Calculated properties

Task: estimate the r2SCAN result for tetragonal Y$_{2}$Cu$_{3}$ZnAl$_{4}$ in P$\bar{4}$m2.
Answer: number of electrons in occupied 3p states per Al atom 2.6 and mean energy of the filled aluminum 3p states measured from the Fermi level -2.76 eV

Q: What does r2SCAN give for hexagonal cesium dithionate in P6$_{3}$mc?
A: The S–O nearest-neighbor distance is 1.46 Å and the Cs–O nearest-neighbor distance is 3.16 Å.

Q: What does r2SCAN give for monoclinic Bi$_{2}$CuPtO$_{6}$ in P2$_{1}$/c?
A: The average electron effective mass is 3.00 mₑ.

Q: What does r2SCAN give for monoclinic Ta$_{2}$RuRh in C2/m?
A: The 5d-projected local density of states at the Fermi level per eV per tantalum atom is 0.56, the 4d-projected local density of states at the Fermi level per eV per ruthenium atom is 0.31 and the 4d-projected local density of states at the Fermi level per eV per rhodium atom is 0.42.

Q: What does r2SCAN give for monoclinic Na$_{2}$PuO$_{3}$ in C2/c?
A: The electron DOS mass m$_{de}$ is 9.6 mₑ, the effective density of states in the conduction band at 300 K is 7.5e+20 cm⁻³, the energy separation to the next conduction band of the same spin is 0.00 eV, the energy distance to the bottom of the conduction band of opposite spin is 1.22 eV, the m$_{h}$* is 3.4 mₑ and the valence-band density-of-states effective mass is 5.5 mₑ.

Q: What does r²SCAN+rVV10 give for tetragonal Eu$_{2}$H$_{2}$IBr in P4mm?
A: The Eu–H nearest-neighbor distance is 2.41 Å, the Eu–Br nearest-neighbor distance is 3.12 Å and the Eu–I nearest-neighbor distance is 3.34 Å.

Task: estimate the r2SCAN result for trigonal AgPt$_{2}$Te$_{3}$ in P$\bar{3}$m1.
Answer: formation energy from the elements -0.33 eV atom⁻¹

Q: What does r²SCAN+rVV10 give for Cs3CuTeS9 in Cmce?
A: The main component V$_{zz}$ of the EFG tensor at Cu is 2.08 ×10²¹ V/m², the (V$_{xx}$ − V$_{yy}$)/V$_{zz}$ at the Cu site is 0.23, the Cu NQCC (absolute value) is 11.1 MHz, the frequency of the uppermost Cu NQR line is 5.58 MHz, the main component V$_{zz}$ of the EFG tensor at Te is -39.1 ×10²¹ V/m² and the (V$_{xx}$ − V$_{yy}$)/V$_{zz}$ at the Te site is 0.25.

Task: estimate the r²SCAN+rVV10 result for monoclinic Y$_{6}$Te$_{3}$SeS$_{2}$ in C2/m.
Answer: average Bader volume per Y atom 16.5 Å³, average Bader volume per Te atom 39.2 Å³, average Bader volume per Se atom 31.0 Å³ and average Bader volume per S atom 27.9 Å³

Q: What does r²SCAN+rVV10 give for CaLa2InN in P4/mmm?
A: The average Bader volume per Ca atom is 15.0 Å³, the average Bader volume per La atom is 24.9 Å³, the average Bader volume per In atom is 47.4 Å³ and the average Bader volume per N atom is 16.8 Å³.

Q: What does r²SCAN+rVV10 give for monoclinic SrGa$_{2}$I$_{4}$ in C2/m?
A: The average electron effective mass is 0.43 mₑ.

Q: What does r2SCAN give for rhombohedral Ca$_{3}$Rh$_{7}$B$_{2}$ in R$\bar{3}$m?
A: The Rh–B nearest-neighbor distance is 2.15 Å, the d$_{NN}$(Rh–Rh) is 2.67 Å, the Ca–Rh nearest-neighbor distance is 3.08 Å and the d$_{NN}$(Ca–Ca) is 3.16 Å.